{"compound": "C14H22Cd2N6O12", "space_group": "P-1", "method": "r2SCAN meta-GGA", "Eg (r2SCAN, no SOC) [eV]": 3.70}
{"compound": "C19H15FO2", "space_group": "P-1", "method": "r2SCAN meta-GGA", "Eg (r2SCAN, no SOC) [eV]": 2.88}
{"compound": "strontium gallium aluminum sulfide SrGaAlS4", "space_group": "P4/nbm", "method": "r2SCAN meta-GGA", "Eg (r2SCAN, no SOC) [eV]": 3.11}
{"compound": "NASICON-type AgO12P3Zr2", "method": "r2SCAN meta-GGA", "Eg (r2SCAN, no SOC) [eV]": 4.42}
{"compound": "Br4Cl2PdRb2", "space_group": "I4/mmm", "method": "r2SCAN meta-GGA", "Eg (r2SCAN, no SOC) [eV]": 0.52}
{"compound": "Ga4SSe3", "space_group": "P63mc", "method": "r2SCAN meta-GGA", "Eg (r2SCAN, no SOC) [eV]": 1.57}
{"compound": "C14H12F2N2O3", "space_group": "P-1", "method": "r2SCAN meta-GGA", "Eg (r2SCAN, no SOC) [eV]": 3.32}
{"compound": "Al2CaO6Si", "space_group": "Cc", "method": "r2SCAN meta-GGA", "Eg (r2SCAN, no SOC) [eV]": 5.61}
{"compound": "sodium cadmium uranium nitride Na4CdU3N8", "space_group": "R-3m", "method": "r2SCAN meta-GGA", "Eg (r2SCAN, no SOC) [eV]": 1.10}
{"compound": "rubidium lanthanum mercury sulfide RbLaHgS3", "space_group": "Cmcm", "method": "r2SCAN meta-GGA", "Eg (r2SCAN, no SOC) [eV]": 2.20}
{"compound": "barium titanium oxide BaTiO3", "space_group": "C2/c", "method": "r2SCAN meta-GGA", "Eg (r2SCAN, no SOC) [eV]": 3.65, "lab value": "BaTiO3 (P4mm): band gap = 3.1 eV (bulk)"}
{"compound": "barium strontium titanium oxide BaSrTi2O6", "space_group": "P4/mmm", "method": "r2SCAN meta-GGA", "Eg (r2SCAN, no SOC) [eV]": 2.21, "lab value": "Ba0.5Sr0.5TiO3 (alloy, Pm-3m): optical gap = 3.05 eV (film, spin-coated at 5500 rpm on Si, annealed at 850 C, Tauc plot from reflectance)"}